Calculated properties

compound & symmetry & system & theory & result \\
\hline
1T-HfSe2 & - & -3.6% (0001) biaxial strain, out-of-plane dimension fixed & r²SCAN+D3(BJ) & avg. NN distance rNN 2.636 angstrom; shortest Se–neighbor distance in the first coordination shell 2.636 angstrom; d_max from Se to its first coordination shell 2.636 angstrom \\
SiSe2 & I-42d & on the lattice of GeSe2 & GGA-PBEsol & avg. NN distance rNN 2.306 angstrom; average distance from the Si site to its 4 nearest neighbors 2.306 angstrom \\